Calculated properties

V_N near the interfaces of SiO2 on polar-terminated GaN, 0.7 Å into the GaN from interface 2 (N-face (000-1) GaN against SiO2), site bonded to 3 Ga + 1 Si by HISS (remark: one site in one model; a metastable level in HSE06; the defect moves or rebonds away from this site; the same calculation in HSE06 missed its lab check) -> +2/+1 trap level above the GaN valence band edge 0.51 eV
Ga vacancy decorated with 2 H atoms near the Al2O3/GaN(0001) interface, in the GaN, 3.4 Å away from interface 1 with Al2O3, gallium face (0001) by r²SCAN (remark: one site in one model; a metastable level in HSE06; includes a wider rearrangement of the stack; the same calculation in HSE06 missed its lab check) -> +2/+1 trap level above the GaN valence band edge 1.21 eV, +1/0 trap level above the GaN valence band edge 0.02 eV
N-vacancy defect near the interface between Si3N4 and GaN(1-100), interface 2, depth 1.3 Å into a-Si3N4, 3 silicon neighbors by r²SCAN (remark: one site in one model; one charge is only metastable; not converged with the cell's size; the same calculation in HSE06 missed its lab check) -> +1/0 trap level above the GaN valence band edge 3.42 eV, +1/-1 trap level above the GaN valence band edge 3.15 eV, 0/-1 trap level above the GaN valence band edge 2.89 eV